Simulation summary

## indium chromium vanadium oxide In2CrVO6 in R3, No. 146
HSE06 results
size of the largest magnetic moment inside any chromium atomic sphere: 2.49 μB
size of the largest magnetic moment inside any vanadium atomic sphere: 1.55 μB

## Zn4SeS3 in R3m, No. 160
r²SCAN results
K/μ: 2.19
P-wave velocity VP: 5.19 km/s
transverse elastic wave velocity vt: 2.77 km/s
average elastic wave velocity vm: 3.09 km/s
Debye temp.: 337 K
theoretical minimum κL: 0.80 W m-1 K-1

## Rh-Pd-Cu compound RhPd2Cu in P4/mmm, No. 123
r²SCAN results
CIELAB lightness: 87
colour parameter a*: 0.00
CIELAB b*: 4
C* (CIELAB color): 4

## Hf-Al compound Hf4Al3 in P6/mmm, No. 191
r²SCAN results
average volume of hafnium atoms by Bader partitioning: 18.9 Å3
average volume of aluminum atoms by Bader partitioning: 19.3 Å3

## lanthanum platinum germanide LaPt2Ge in Cmcm, No. 63
r²SCAN results
single-crystal elastic constant C11: 149 GPa
single-crystal elastic constant C12: 111 GPa
single-crystal elastic constant C13: 89.6 GPa
single-crystal elastic constant C22: 183 GPa
single-crystal elastic constant C23: 133 GPa
single-crystal elastic constant C33: 166 GPa

## SrPtAuSb2 in P21/m
r²SCAN results
CIELAB lightness: 72
colour parameter a*: 2
CIELAB b*: 1
C* (CIELAB color): 2

## PtAu2Sn2Sb2 in C2/m
r²SCAN results
plasma energy ħω_p: 5.52 eV
rms Fermi velocity ⟨v_F²⟩^(1/2): 7.92 ×10⁵ m/s
resistivity–mean free path product (ρλ): 13.9 ×10⁻¹⁶ Ω m²
ωp,min: 4.36 eV
largest principal plasma frequency: 6.15 eV
resistivity × MFP along the best axis: 11.8 ×10⁻¹⁶ Ω m²

## C12H12CoN10O10S2 in P-1, No. 2
r2SCAN+rVV10 results
effective hole mass along a direction 6 degrees from the crystallographic b axis: 33 mₑ